Calculated properties

crystal; space group; theory; spectral position of the reflectivity minimum [nm]; R at the reflectance dip [%]
AuGaPdTi; F-43m, cubic; r2SCAN; 630; 41
Ba2O6RhTi; Fm-3m, cubic; r2SCAN; 400; 26
Pt2RhAl; Fmmm; r2SCAN; 690; 58
Ba2O6ReYb; Fm-3m, cubic; r2SCAN; 680; 5
LaPd2Sc2; I4/mmm, tetragonal; r2SCAN; 400; 30
ScHf5; P-62m; r2SCAN; 660; 49
Mn2Pt8P; P4/mmm; r2SCAN; 540; 58
AuGaIn; P4/nmm, tetragonal; r2SCAN; 670; 60
AlCuRu2Sc4; R-3m, rhombohedral; r2SCAN; 670; 40
Al4CuGe2La; R-3m, rhombohedral; r2SCAN; 410; 47
MoMnPt2; P4/mmm; r2SCAN; 580; 60
AlCoFeIr; F-43m, cubic; r2SCAN; 420; 49
La2LuSi2; P4/mbm, tetragonal; r2SCAN; 670; 46
NiRh2Zr3; Cmmm, orthorhombic; r2SCAN; 490; 38
SrZr2N3; Immm; r2SCAN; 640; 19
Ga16Hf6Rh7; Fm-3m, cubic; r2SCAN; 700; 45
Ag2Br5Se; Cmcm, orthorhombic; r2SCAN+rVV10; 520; 26
FeNi2W; I4/mmm, tetragonal; r2SCAN; 700; 55
LaMg11Pt; C2/m, monoclinic; r2SCAN; 420; 65
LaPd6Al4; P-6m2; r2SCAN; 560; 48
CaPdAgGe2; I-4m2; r2SCAN; 500; 35
AuCa4Pt; P4/mmm, tetragonal; r2SCAN; 430; 51
Cu2LaNi2; I4/mmm, tetragonal; r2SCAN; 530; 55
La4PtTe3; Cmmm, orthorhombic; r2SCAN+rVV10; 580; 19
La5Sn2P2; Cmce; r2SCAN+rVV10; 560; 39
BiSc5Zn2; I4/mcm, tetragonal; r2SCAN; 430; 36
Tm2Au2In; P4/mbm; r2SCAN; 460; 45
BaLa5P6; C2/m, monoclinic; r2SCAN+rVV10; 420; 26
AsLa5S5; C2/m, monoclinic; r2SCAN+rVV10; 410; 18
Ca2Cu3Sn4Zn; P-4m2, tetragonal; r2SCAN; 580; 44
ordered Ba0.5Ca0.5Pt; P-6m2, hexagonal; r2SCAN; 540; 28
Mg4Ni; Ibam, orthorhombic; r2SCAN; 560; 71